crystal	space group	method	result
Ba6Ga5	Immm	r²SCAN	resistivity times mean free path along worst axis 118 ×10⁻¹⁶ Ω m²; spin polarisation of current -65 %
Ag2OF3	P-1	r²SCAN+rVV10	electron effective mass 1.30 electron masses
VCoRuAl	F-43m	r²SCAN	states at the Fermi level 0.50 per eV per atom
BaTcH9	P63/mmc	r²SCAN	distance to the next valence band 0.00 eV